Calculated properties

GGA-PBEsol gives IrNbSi in F4̄3m, cubic (fixed NbIrGe cell) a lowest zone-center optical phonon frequency (negative if imaginary) of 220.9 cm⁻¹.

HSE06 hybrid DFT gives ordered Si₀.₅Ge₀.₅C in P4̄m2, tetragonal a calculated E_gap of 2.31 eV.

SevenNet-l3i5 (machine-learned potential) predicts that CrNb₅ in Cmmm, orthorhombic ((010) in-plane biaxial strain of -3.6%, no out-of-plane cell relaxation) has an E(ε) − E(0) of 54.96 meV per atom and an average in-plane normal stress (+ tensile, − compressive) of -14.88 GPa.

GGA-PBEsol predicts that GeHfRu₂ in P4/mmm, tetragonal has a lowest zone-center optical phonon frequency (negative if imaginary) of 113.5 cm⁻¹, an α_V/3 (300 K) of 7.914 10⁻⁶/K and a macroscopic Grüneisen parameter at 300 K of 2.084.